{"formula": "Si diffusion along the coincidence interface of Ir(111) with Si-terminated 3C-SiC(111)", "case": "matched at 4:3 surface cells, rotated by 30°, SiC strained by 1.9% and 1.9%", "xc": "GGA-PBEsol", "remark": "the same calculation in r2SCAN missed its lab check; an idealized interface", "energy barrier for migration along [1̄01] of the pair formed by Si on an Ir site and an Ir vacancy [eV]": 2.15, "energy barrier for migration along [12̄1] of the pair formed by Si on an Ir site and an Ir vacancy [eV]": 2.15, "E_m of the Si interstitial/interstitialcy along [1̄01] [eV]": 1.48, "E_m of the Si interstitial/interstitialcy along [12̄1] [eV]": 1.48}